Computed values

GAM gives TiNiB [No. 164] a DOS within ~0.2 eV of E_F of 0.540 states/eV per atom.

WC gives V₅RuGe₂ [No. 115] (-2.4% uniaxial strain along [100], other dimensions held) a DOS within ~0.2 eV of E_F of 0.548 states/eV per atom.

MS-PBEl predicts that ordered Hf₀.₇₅Zr₀.₂₅Fe [No. 123] has a DOS within ~0.2 eV of E_F of 0.178 states/eV per atom.

vdW-DF3-opt2 predicts that ordered ScTiP₀.₅Sb₀.₅ [No. 107] has a DOS within ~0.2 eV of E_F of 1.062 states/eV per atom.

r2SCAN predicts that RuAl₂ [No. 225] has a DOS within ~0.2 eV of E_F of 0.394 states/eV per atom, a mean Fermi speed of 7.984 10⁵ m/s, a polycrystalline shear modulus in the Voigt-Reuss-Hill approximation of 44.82 GPa, a Young's modulus (Voigt–Reuss–Hill average) of 121.2 GPa, a c11 of 196.7 GPa and a c12 of 106.6 GPa.

r2SCAN predicts that TaIr₃Al₂ [No. 123] has a DOS within ~0.2 eV of E_F of 0.254 states/eV per atom.

optB88-vdW gives Nb₅Pb [No. 65] a DOS within ~0.2 eV of E_F of 0.868 states/eV per atom.

r2SCAN predicts that In₄NAs₃ [No. 156] has a DOS within ~0.2 eV of E_F of 0.076 states/eV per atom, a polycrystalline shear modulus in the Voigt-Reuss-Hill approximation of 25.61 GPa, a Young's modulus (Voigt–Reuss–Hill average) of 67.94 GPa, a c11 of 95.88 GPa, a c12 of 51.49 GPa and a c13 of 41.36 GPa.

optB88-vdW predicts that WZnAl2 [I-4m2] has a DOS within ~0.2 eV of E_F of 0.142 states/eV per atom.

r2SCAN+rVV10 predicts that TiPtTe₄ [No. 10] (at 4 GPa) has a DOS within ~0.2 eV of E_F of 0.525 states/eV per atom.

mBEEF gives MnCu2Pt2Pd4 [Imm2] a DOS within ~0.2 eV of E_F of 0.611 states/eV per atom, a near-E_F spin polarization of 4.35 % and a max. atomic spin moment m_s of 4.056 μB.

r2SCAN predicts that CrNi₃ [No. 47] (+1.5% biaxial strain in the (001) plane, other dimensions held) has a DOS within ~0.2 eV of E_F of 1.108 states/eV per atom, a mean Fermi speed of 2.185 10⁵ m/s, a near-E_F spin polarization of 13.43 %, a max. atomic spin moment m_s of 2.560 μB, a strain energy of 7.724 meV per atom and a half-trace of the in-plane stress tensor (compression negative) of 6.126 GPa.

r2SCAN gives MnNi₆Al [No. 123] a DOS within ~0.2 eV of E_F of 0.549 states/eV per atom, a near-E_F spin polarization of -24.62 % and a max. atomic spin moment m_s of 3.620 μB.

HSE06 gives V₂NiRh [No. 63] a DOS within ~0.2 eV of E_F of 0.499 states/eV per atom.

PBEsol predicts that Hf₃Nb₂C₄ [No. 12] has a DOS within ~0.2 eV of E_F of 0.288 states/eV per atom.

r2SCAN predicts that Co2NiCu2 [R-3m] has a DOS within ~0.2 eV of E_F of 0.751 states/eV per atom, a near-E_F spin polarization of -63.31 % and a max. atomic spin moment m_s of 1.861 μB.

LDA predicts that Ta₂Ir [No. 139] (-1% uniaxial strain along [001]) has a DOS within ~0.2 eV of E_F of 1.003 states/eV per atom and a mean Fermi speed of 3.471 10⁵ m/s.

optB88-vdW gives Ti₃Ge [No. 223] a DOS within ~0.2 eV of E_F of 1.561 states/eV per atom.

r2SCAN-L gives Pt₂AuSn₄ [No. 166] (+3% biaxial strain in the (0001) plane, other dimensions held) a DOS within ~0.2 eV of E_F of 0.361 states/eV per atom.

LDA predicts that ZrNi2Ge [P63/mmc] (+2.4% biaxial strain in the (0001) plane, other dimensions held) has a DOS within ~0.2 eV of E_F of 0.694 states/eV per atom.

PBEsol gives PdNiSn₂ [No. 99] a DOS within ~0.2 eV of E_F of 0.361 states/eV per atom and a mean Fermi speed of 6.390 10⁵ m/s.

vdW-DF-C09 predicts that Y₃CoTe [No. 11] has a DOS within ~0.2 eV of E_F of 0.751 states/eV per atom.

r2SCAN gives GeSbTe₃ [No. 11] (+0.75% shear strain between [010] and [100]) (remark: doubtful) a DOS within ~0.2 eV of E_F of 0.533 states/eV per atom.

r2SCAN+D3(BJ) gives HfSTe [Aem2] (+6.75% shear strain between [001] and [010]) a DOS within ~0.2 eV of E_F of 0.169 states/eV per atom, a strain energy of 16.46 meV per atom and a τ of 2.883 GPa.